{"formula": "amorphous HfO₂ surface bearing 6.7 OH groups per nm²", "case": "reaction Hf(NEtMe)4 → HfC12H32N4(H)* (in which the surface's O-H bond parts, with what it took from the surface in brackets; Hf(NEtMe)4 = tetrakis(ethylmethylamido)hafnium) at a full inhibitor layer of acetylacetone (enol) (bound by Hacac + OH* → C5H7O2* + H2O; 3.3 per nm²), 1.19 nm² periodic slab, gas held at 10 Pa", "xc": "transition-state theory on optB88-vdW//r2SCAN+rVV10", "remark": "not checked against measurements; a product has no bond to the surface, and might desorb; crowded by its periodic images; one patch of a glass that a learned potential made; the product can fall back, so it assumes a further step that takes 1 s; with estimated vibrations", "log10(r_net / s⁻¹) per site at 150 °C, competing reactions neglected": -22.3, "log10(r_net / s⁻¹) per site at 250 °C, competing reactions neglected": -21.5, "log10(r_net / s⁻¹) per site at 350 °C, competing reactions neglected": -21.0}
{"formula": "pristine (100) surface of TiN", "case": "(dimethylamino)dimethyl(3,3,3-trifluoropropyl)silane adsorbed, 1.16 nm² supercell", "xc": "optB88-vdW//r2SCAN+rVV10", "remark": "not checked against measurements", "molecular adsorption energy (negative if bound) [eV]": -1.37}
{"formula": "methylated amorphous SiO₂ as a model for SiOCH, with 2.8 Si–CH₃ nm⁻² and 1.4 OH nm⁻²", "case": "reaction O-[C3H9Si]* + Mn(iPr-amd)2 → O-Mn(iPr-amd)* + [C3H9Si]iPr-amd (Mn(iPr-amd)2 = bis(N,N'-diisopropylacetamidinato)manganese) at a full inhibitor layer of (dimethylamino)trimethylsilane (bound by SiMe3(NMe2) + H* → SiC3H9* + C2H7N; 0.7 per nm²), 1.45 nm² supercell", "xc": "ωB97M-V//r2SCAN+rVV10", "remark": "not checked against measurements; one patch of a glass that a learned potential made; the slab may have a lower form", "transition-state energy relative to the separated reactants [eV]": 0.84, "reaction barrier from the adsorbed state [eV]": 1.97, "E(adsorbed products) − E(separated reactants) [eV]": -0.52, "energy of the separated products relative to the separated reactants [eV]": 1.09}
{"formula": "clean copper (111) surface", "case": "tricarbonyl(trimethylenemethane)ruthenium adsorbed on a full inhibitor layer of isopropanol (bound by iPrOH → C3H7O* + ½ H2; 3.4 per nm²), less one molecule per cell,, 1.48 nm² supercell", "xc": "r2SCAN+rVV10", "remark": "not checked against measurements; it binds more strongly between the inhibitors; the inhibitors move aside, over an unknown barrier", "molecular adsorption energy (negative if bound) [eV]": -0.36}
{"formula": "clean ruthenium (0001) surface", "case": "reaction Ru(PhEt)(Et-chd) → Ru(PhEt)* + Et-chd* (Ru(PhEt)(Et-chd) = (1-ethyl-1,4-cyclohexadiene)(ethylbenzene)ruthenium) at a full inhibitor layer of (dimethylamino)trimethylsilane (bound by SiMe3(NMe2) → SiC5H14N* + ½ H2; 1.9 per nm²), 1.57 nm² supercell", "xc": "optB88-vdW//r2SCAN+rVV10", "remark": "not checked against measurements; from a constrained structure, not a true saddle; the inhibitors move aside, over an unknown barrier", "reaction barrier from the adsorbed state [eV]": 2.88}
{"formula": "clean tungsten (110) surface", "case": "tetrakis(dimethylamido)hafnium adsorbed on a full inhibitor layer of (tert-butyl)(dimethylamino)dimethylsilane (bound by SiMe2(tBu)(NMe2) → SiC8H20N* + ½ H2; 2.0 per nm²), 1.48 nm² supercell", "xc": "r2SCAN+rVV10", "remark": "not checked against measurements", "molecular adsorption energy (negative if bound) [eV]": -0.75}